Calculated properties

formula; case; theory; remark; result
gas-phase ligand-exchange reaction SiCl₄ + Al(C₂H₅)₃ → SiCl₃CH₂CH₃ + Al(C₂H₅)₂Cl; -; transition-state theory with Eckart tunneling on PBE0-D3(BJ)//ωB97X-D3(BJ); not checked against measurements; "log10 of the bimolecular rate constant in cm³/(molecule·s) at 100 °C (high-pressure limit) -25.3; log10 of the bimolecular rate constant in cm³/(molecule·s) at 200 °C (high-pressure limit) -23.3; log10 of the bimolecular rate constant in cm³/(molecule·s) at 300 °C (high-pressure limit) -21.9; log10 of the bimolecular rate constant in cm³/(molecule·s) at 400 °C (high-pressure limit) -21.0"
MoCl₄ + SiH₃ → MoCl₃ + SiH₃Cl (abstraction, gas phase); -; transition-state theory with Eckart tunneling on r2SCAN-D4//ωB97X-D3(BJ); "not checked against measurements; in ωB97M-V at 300 °C it's limited by collisions, so only an upper bound; overstated, as the saddle lies below the reactants"; "log10 of the bimolecular rate constant in cm³/(molecule·s) at 100 °C (high-pressure limit) -10.2; log10 of the bimolecular rate constant in cm³/(molecule·s) at 200 °C (high-pressure limit) -10.9; log10 of the bimolecular rate constant in cm³/(molecule·s) at 300 °C (high-pressure limit) -11.4; log10 of the bimolecular rate constant in cm³/(molecule·s) at 400 °C (high-pressure limit) -11.7"
gas-phase reaction between MoO₂Br₂ and SiF₂ yielding the insertion product MoO₂(SiBrF₂)Br; -; transition-state theory with Eckart tunneling on PW6B95-D3(BJ)//ωB97X-D3(BJ); "the same calculation in ωB97M-V missed its lab check on rates; a lower saddle may exist; part of the path wasn't followed, so the barrier may be higher; may be far slower at low pressure"; "log10 of the bimolecular rate constant in cm³/(molecule·s) at 100 °C (high-pressure limit) -14.6; log10 of the bimolecular rate constant in cm³/(molecule·s) at 200 °C (high-pressure limit) -14.5; log10 of the bimolecular rate constant in cm³/(molecule·s) at 300 °C (high-pressure limit) -14.5; log10 of the bimolecular rate constant in cm³/(molecule·s) at 400 °C (high-pressure limit) -14.5"
gas-phase reaction between GeH₄ and GeH₂ yielding the insertion product GeH₃GeH₃; -; transition-state theory with Eckart tunneling on CCSD(T)//ωB97X-D3(BJ); "the same calculation in ωB97M-V missed its lab check on rates; part of the path wasn't followed, so the barrier may be higher; overstated, as the saddle lies below the reactants; may be far slower at low pressure; its basis overbinds saddles with such heavy atoms, so the barrier is probably too low"; "log10 of the bimolecular rate constant in cm³/(molecule·s) at 100 °C (high-pressure limit) -9.9; log10 of the bimolecular rate constant in cm³/(molecule·s) at 200 °C (high-pressure limit) -10.4; log10 of the bimolecular rate constant in cm³/(molecule·s) at 300 °C (high-pressure limit) -10.7; log10 of the bimolecular rate constant in cm³/(molecule·s) at 400 °C (high-pressure limit) -10.9"
gas-phase oxidative addition Rh(C2H4)Cp + CH3OH → RhH(C2H4)(CH3O)Cp; -; transition-state theory with Eckart tunneling on r2SCAN-D4//ωB97X-D3(BJ); "the same calculation in ωB97M-V missed its lab check on rates; may be far slower at low pressure"; "log10 of the bimolecular rate constant in cm³/(molecule·s) at 100 °C (high-pressure limit) -13.6; log10 of the bimolecular rate constant in cm³/(molecule·s) at 200 °C (high-pressure limit) -13.8; log10 of the bimolecular rate constant in cm³/(molecule·s) at 300 °C (high-pressure limit) -13.9; log10 of the bimolecular rate constant in cm³/(molecule·s) at 400 °C (high-pressure limit) -14.0"
gas-phase ligand-exchange reaction MoF₆ + SiH₂I₂ → MoF₅I + SiH₂FI; -; transition-state theory with Eckart tunneling on PBE0-D3(BJ)//ωB97X-D3(BJ); not checked against measurements; "log10 of the bimolecular rate constant in cm³/(molecule·s) at 100 °C (high-pressure limit) -28.5; log10 of the bimolecular rate constant in cm³/(molecule·s) at 200 °C (high-pressure limit) -25.6; log10 of the bimolecular rate constant in cm³/(molecule·s) at 300 °C (high-pressure limit) -23.7; log10 of the bimolecular rate constant in cm³/(molecule·s) at 400 °C (high-pressure limit) -22.4"
the gas-phase silylation Al(CH3)2Cl + Si2H6 → Al(SiH3)(CH3)2 + SiH3Cl; -; transition-state theory with Eckart tunneling on PBE0-D3(BJ)//ωB97X-D3(BJ); not checked against measurements; "log10 of the bimolecular rate constant in cm³/(molecule·s) at 100 °C (high-pressure limit) -32.6; log10 of the bimolecular rate constant in cm³/(molecule·s) at 200 °C (high-pressure limit) -28.8; log10 of the bimolecular rate constant in cm³/(molecule·s) at 300 °C (high-pressure limit) -26.2; log10 of the bimolecular rate constant in cm³/(molecule·s) at 400 °C (high-pressure limit) -24.4"
silyl-transfer reaction SiCl(CH₃)₃ + SiH₄ → CH₃Si(CH₃)₂SiH₃ + HCl in the gas phase; -; transition-state theory with Eckart tunneling on PW6B95-D3(BJ)//ωB97X-D3(BJ); not checked against measurements; "log10 of the bimolecular rate constant in cm³/(molecule·s) at 100 °C (high-pressure limit) -45.9; log10 of the bimolecular rate constant in cm³/(molecule·s) at 200 °C (high-pressure limit) -38.8; log10 of the bimolecular rate constant in cm³/(molecule·s) at 300 °C (high-pressure limit) -34.2; log10 of the bimolecular rate constant in cm³/(molecule·s) at 400 °C (high-pressure limit) -30.9"
gas-phase silylation ScCp2Cl + SiH4 → Sc(SiH3)Cp2 + HCl; -; transition-state theory with Eckart tunneling on ωB97M-V//ωB97X-D3(BJ); not checked against measurements; "log10 of the bimolecular rate constant in cm³/(molecule·s) at 100 °C (high-pressure limit) -36.9; log10 of the bimolecular rate constant in cm³/(molecule·s) at 200 °C (high-pressure limit) -31.5; log10 of the bimolecular rate constant in cm³/(molecule·s) at 300 °C (high-pressure limit) -28.1; log10 of the bimolecular rate constant in cm³/(molecule·s) at 400 °C (high-pressure limit) -25.8"
gas-phase reaction between WOF₄ and HCl yielding the addition product W(OH)ClF₄; -; transition-state theory with Eckart tunneling on PW6B95-D3(BJ)//ωB97X-D3(BJ); "not checked against measurements; may be far slower at low pressure"; "log10 of the bimolecular rate constant in cm³/(molecule·s) at 100 °C (high-pressure limit) -24.3; log10 of the bimolecular rate constant in cm³/(molecule·s) at 200 °C (high-pressure limit) -22.0; log10 of the bimolecular rate constant in cm³/(molecule·s) at 300 °C (high-pressure limit) -20.4; log10 of the bimolecular rate constant in cm³/(molecule·s) at 400 °C (high-pressure limit) -19.3"
gas-phase ligand-exchange reaction SiH₂I₂ + BH₃ → SiH₃I + BH₂I; -; transition-state theory with Eckart tunneling on CCSD(T)//ωB97X-D3(BJ); "not checked against measurements; its basis overbinds saddles with such heavy atoms, so the barrier is probably too low"; "log10 of the bimolecular rate constant in cm³/(molecule·s) at 100 °C (high-pressure limit) -20.3; log10 of the bimolecular rate constant in cm³/(molecule·s) at 200 °C (high-pressure limit) -18.8; log10 of the bimolecular rate constant in cm³/(molecule·s) at 300 °C (high-pressure limit) -17.8; log10 of the bimolecular rate constant in cm³/(molecule·s) at 400 °C (high-pressure limit) -17.1"
the gas-phase oxidative addition Rh(acac) + NH3 → RhH(acac)(NH2); acac: acetylacetonate; transition-state theory with Eckart tunneling on CCSD(T)//ωB97X-D3(BJ); "the same calculation in ωB97M-V missed its lab check on rates; a ground state's spin is unsure; needs a change of spin, so may be far slower; may be far slower at low pressure; its basis overbinds saddles with such heavy atoms, so the barrier is probably too low"; "log₁₀ k∞ at 100 °C (singlet PES, k∞ in cm³ molec⁻¹ s⁻¹) -10.0; log₁₀ k∞ at 200 °C (singlet PES, k∞ in cm³ molec⁻¹ s⁻¹) -10.8; log₁₀ k∞ at 300 °C (singlet PES, k∞ in cm³ molec⁻¹ s⁻¹) -11.3; log₁₀ k∞ at 400 °C (singlet PES, k∞ in cm³ molec⁻¹ s⁻¹) -11.6"
gas-phase oxidative addition MoCp(CO)(NO) + HCl → MoHCpCl(CO)(NO); -; transition-state theory with Eckart tunneling on PW6B95-D3(BJ)//ωB97X-D3(BJ) (ωB97X-V for some structures); "the same calculation in ωB97M-V missed its lab check on rates; in ωB97M-V at 300 °C it's limited by collisions, so only an upper bound; overstated, as the saddle lies below the reactants; may be far slower at low pressure"; "log10 of the bimolecular rate constant in cm³/(molecule·s) at 100 °C (high-pressure limit) -9.4; log10 of the bimolecular rate constant in cm³/(molecule·s) at 200 °C (high-pressure limit) -9.4; log10 of the bimolecular rate constant in cm³/(molecule·s) at 300 °C (high-pressure limit) -9.3; log10 of the bimolecular rate constant in cm³/(molecule·s) at 400 °C (high-pressure limit) -9.3"
silyl-transfer reaction Ga(CH₃)₃ + SiHCl₃ → Ga(SiCl₃)(CH₃)₂ + CH₄ in the gas phase; -; transition-state theory with Eckart tunneling on CCSD(T)//ωB97X-D3(BJ); "not checked against measurements; its basis overbinds saddles with such heavy atoms, so the barrier is probably too low"; "log10 of the bimolecular rate constant in cm³/(molecule·s) at 100 °C (high-pressure limit) -32.8; log10 of the bimolecular rate constant in cm³/(molecule·s) at 200 °C (high-pressure limit) -29.1; log10 of the bimolecular rate constant in cm³/(molecule·s) at 300 °C (high-pressure limit) -26.5; log10 of the bimolecular rate constant in cm³/(molecule·s) at 400 °C (high-pressure limit) -24.7"
the gas-phase insertion SiH2Cl2 + SiCl2 → SiHCl2SiHCl2; -; transition-state theory with Eckart tunneling on PW6B95-D3(BJ)//ωB97X-D3(BJ); "the same calculation in ωB97M-V missed its lab check on rates; may be far slower at low pressure"; "log10 of the bimolecular rate constant in cm³/(molecule·s) at 100 °C (high-pressure limit) -23.3; log10 of the bimolecular rate constant in cm³/(molecule·s) at 200 °C (high-pressure limit) -21.4; log10 of the bimolecular rate constant in cm³/(molecule·s) at 300 °C (high-pressure limit) -20.2; log10 of the bimolecular rate constant in cm³/(molecule·s) at 400 °C (high-pressure limit) -19.2"
gas-phase oxidative addition of N₂H₄ to CuCl to form Cu(NH₂)₂Cl; -; transition-state theory with Eckart tunneling on r2SCAN-D4//ωB97X-D3(BJ); "the same calculation in ωB97M-V missed its lab check on rates; spin-contaminated; may be far slower at low pressure; the pair may be trapped as a complex"; "log10 of the bimolecular rate constant in cm³/(molecule·s) at 100 °C (high-pressure limit) -9.3; log10 of the bimolecular rate constant in cm³/(molecule·s) at 200 °C (high-pressure limit) -9.3; log10 of the bimolecular rate constant in cm³/(molecule·s) at 300 °C (high-pressure limit) -9.3; log10 of the bimolecular rate constant in cm³/(molecule·s) at 400 °C (high-pressure limit) -9.2"